Simulation summary

We ran DD-PBE0 on HSE06 geometries on a cobalt-on-silicon substitution (Co<sub>Si</sub>) in 4H-silicon carbide in P6<sub>3</sub>mc (4H polytype, charge 0, spin 1/2, on the hexagonal site of Si, about Cs symmetry, nucleus: C with 3 Si at 1.87 to 1.89 Å and 1 Co at 1.93 Å, 1.93 Å from the atom with the most spin, mean of 2 alike) (remark: may be spin-contaminated) and found that its isotropic ¹³C hyperfine coupling constant is -17.5 MHz, its ¹³C anisotropic hyperfine parameter b (A∥ = a + 2b) is -6.59 MHz and its integrated spin magnetization in the atom's Voronoi volume is -0.054 electrons.